First-principles data

YbNi₂SiGe (space group I4mm), sheared by +6.75% between the [100] and [001] axes | DFT (PBEsol) | density of states within about 0.2 eV of the Fermi energy 1.040 states/eV per atom
CdCrSSe (space group R3m) | DFT (r2SCAN) | net magnetic moment μ 0.00 μB per atom
Ga4N3P (space group P3m1), -4.5% biaxial strain in the (10-10) plane | DFT (PBE) | density of states within about 0.2 eV of the Fermi energy 0.046 states/eV per atom | E_strained − E_unstrained 50.36 meV atom⁻¹ | ⟨σ∥⟩ (tension positive) -13.53 GPa
ScInN₂ (space group Pmmm) | B3LYP (remark: doubtful: it includes the strain energy of another functional's geometry) | ΔE vs. Pmm2 order -14.39 meV atom⁻¹